Calculated properties

Calculations on the recoil ejection of CuI from the surface of initially bare Cu(111), then modified (added I: 4.6 per nm²) (kick along the outward normal to the group CuI as a whole with ligands that it shared with its neighbours, which has 9 Cu-Cu and 2 I-Cu bonds to the surface and whose Cu lies 2.22 Å below the highest atom, 0.66 nm² cell at 0 K, one trajectory after a recoil of 6.109 eV) with r²SCAN molecular dynamics yield a peak restoring force F<sub>max</sub> on CuI of 1.53 eV/Å, a CuI displacement along the outward normal at peak force of 0.470 Å, a polar angle of the CuI flight direction upon escape from the surface of 54 degrees, a lateral kinetic energy of CuI as it clears the surface of 0.34 eV, a rovibrational kinetic energy of CuI as it clears the surface of 0.06 eV and a slab kinetic energy as CuI clears the surface of 0.76 eV.